Simulation summary

Within PBEsol (partly with r2SCAN force constants) + T-matrix and Boltzmann transport, Re on In's site in ZnInGaO4 (space group R3m) (ordered model, charge +1, 3 unpaired electrons, no free-carrier scattering, 1e20 defects/cm³) (remark: the same calculation in r2SCAN missed its lab check on dopants that give free carriers; the defect's scattering is probably a little low; leaves out scattering by the defect's spin or reorientation; the real, disordered material conducts heat much less well) is found to have an average phonon-defect scattering rate at 0.5 THz of 0.011 ns⁻¹, an average phonon-defect scattering rate at 1 THz of 0.15 ns⁻¹, an average phonon-defect scattering rate at 1.5 THz of 0.71 ns⁻¹, an average phonon-defect scattering rate at 2 THz of 2.9 ns⁻¹, an average phonon-defect scattering rate at 3 THz of 30 ns⁻¹ and an average phonon-defect scattering rate at 4 THz of 31 ns⁻¹.